First-principles data

Q: What does r2SCAN+rVV10 give for sulvanite-type copper tantalum selenide?
A: The compression modulus is 41 GPa.

Q: What does r2SCAN+rVV10 give for spinel disodium tungstate?
A: The compression modulus is 65 GPa.

Q: What does DFT-r2SCAN give for Y$_{7}$Al$_{24}$VO$_{48}$ (P1, #1)?
A: The compression modulus is 166 GPa.

Q: What does DFT (LDA) give for Pt$_{13}$B$_{2}$ (P$\bar{1}$, #2)?
A: The compression modulus is 248 GPa.

Task: estimate the DFT-PBEsol result for β-V$_{4}$As$_{3}$.
Answer: compression modulus 170 GPa

Q: What does r2SCAN+rVV10 give for Y$_{3}$Zr$_{2}$Sb$_{3}$ (P6$_{3}$/mcm, #193)?
A: The compression modulus is 89 GPa.

Task: estimate the DFT-r2SCAN result for WGe2 (P6222).
Answer: compression modulus 189 GPa

Task: estimate the DFT-r2SCAN result for TiNbN2 (Pmmn).
Answer: compression modulus 309 GPa

Task: estimate the DFT-r2SCAN result for YSc$_{2}$Mg$_{2}$ (I4/mmm, #139).
Answer: compression modulus 49 GPa

Q: What does r2SCAN+U give for Li2Mn2O3 (R-3m)?
A: The compression modulus is 128 GPa.

Task: estimate the r2SCAN+rVV10 result for Ga2SiS (I-42d).
Answer: compression modulus 71 GPa

Task: estimate the r2SCAN+rVV10 result for ZrSe$_{5}$ (Cmcm, #63).
Answer: compression modulus 30 GPa